Computed values

1. amorphous Ga-Zn-O with Ga:Zn = 1:1, O atom (of a hydroxyl; neighbours Ga at 1.86 Å (which has 4 O), Zn at 2.14 Å (5 O); H at 0.979 Å; 0.98 Å from the defect) at interstitial H (charge -1; as a hydroxyl; nearest metals Ga at 2.3 Å, Zn at 2.5 Å, Zn at 2.8 Å, Zn at 2.9 Å and Zn at 3.0 Å): HSE06 on r²SCAN geometries (remark: such values missed their lab check; a learned potential made the glass; metals trap two of the electrons, and in HSE06 such forms are almost never as stable as charge +1; includes a lasting rearrangement of the glass) quadrupole coupling C_Q of ¹⁷O 6.94 MHz, field-gradient asymmetry η 0.65
2. gaseous TeH(tBu), name: (tert-butyl)hydridotellurium: ωB97X-D3(BJ) Hirshfeld charge on the Te atom 0.01 e, Hirshfeld charge on the lone H on the central Te -0.01 e, Hirshfeld charge on the tert-butyl ligand 0.00 e
3. OH-terminated amorphous SiO2 (4.1 OH nm⁻²), reaction O-H* + Hf(MeCp)2Me2 → O-Hf(MeCp)2Me* + CH4 (Hf(MeCp)2Me2 = dimethylbis(methylcyclopentadienyl)hafnium) at a full inhibitor layer of bis(dimethylamino)dimethylsilane (bound by SiMe2(NMe2)2 + H* → SiC4H12N* + C2H7N; 2.1 per nm²), surface cell area 1.45 nm², p = 10 Pa: transition-state theory on r²SCAN+rVV10 (remark: not checked against measurements; one patch of a glass that a learned potential made; the slab has a lower form; with estimated vibrations) log10 of the net rate per site in s⁻¹, ignoring competing reactions (150 °C) -11.6, log10 of the net rate per site in s⁻¹, ignoring competing reactions (250 °C) -10.0, log10 of the net rate per site in s⁻¹, ignoring competing reactions (350 °C) -8.9
4. gas-phase dissociative electron attachment e⁻ + TiCl3(acac) → TiCl2(acac) + Cl⁻, acac: acetylacetonato: PBE0-D3(BJ)//ωB97X-D3(BJ) (remark: not checked against measurements) thermochemical threshold energy at 0 K -0.54 eV
5. gas-phase dissociation InCpCl2 → InCpCl + Cl: ωB97M-V//ωB97X-D3(BJ) (remark: not checked against measurements) bond dissociation energy at 0 K 3.69 eV
6. monoclinic (P21/c) ZrO2 with Ba on 6.25% of the cation sites and compensating vacancies on 3.12% of the O sites, stress-free, one quasi-random Zr30Ba2O62 cell: r²SCAN+rVV10 effective coordination number of Ba 5.8, mean bond length of Ba 2.574 Å, effective coordination number of Zr 6.5, mean bond length of Zr 2.138 Å, effective coordination number of O 3.3, mean bond length of O 2.140 Å
7. rock-salt GaN with 12.5% of the cations replaced by Zn and 4.17% of the N atoms removed for charge neutrality, cell and ions relaxed to zero stress, single Ga42Zn6N46 SQS cell: r²SCAN+rVV10 (remark: not checked against measurements) lattice constant a 4.243 Å
8. self-diffusion along a grain boundary in fcc Rh (Σ9 symmetric tilt, plane (221), axis [1-10]): RPBE (remark: the same calculation in r2SCAN missed its lab check) formation energy of the Rh vacancy 1.31 eV, formation energy of the Rh self-interstitial 1.84 eV
9. anation of aqueous [ScF3(H2O)3] by F⁻ to give [ScF4(H2O)2]⁻ and H2O: r²SCAN-D4/SMD//B3LYP-D4 with no outer waters (remark: the same calculation in ωB97M-V/SMD missed its lab check; the method's mean absolute error on like measurements is 8.8 log units) log10 of the binding constant at 25 °C 15.6
10. OH-terminated amorphous Ta2O5 (4.7 OH nm⁻²), tetrakis(dimethylamido)molybdenum adsorbed, surface cell area 1.27 nm², p = 10 Pa: transition-state theory on r²SCAN+rVV10 (remark: not checked against measurements; one patch of a glass that a learned potential made; the slab has a lower form) log10 of the equilibrium fractional coverage by the intact molecule, ignoring reactions (250 °C) -4.9
11. MeCN adsorbed on hydroxylated α-Al2O3(0001), with 15.3 bridging OH per nm², coverage 0.73 per nm², intact: r²SCAN+rVV10 net Bader charge on the adsorbate 0.00 e, vacuum level shift on adsorption -0.07 eV
12. gaseous Zn(NCO), name: (isocyanato)zinc: binary-encounter-Bethe (BEB) theory on Hartree-Fock orbitals with an ωB97M-V threshold (remark: not checked against measurements) peak total electron-impact ionization cross section 7.05 Å², electron energy at the peak of the ionization cross section 90 eV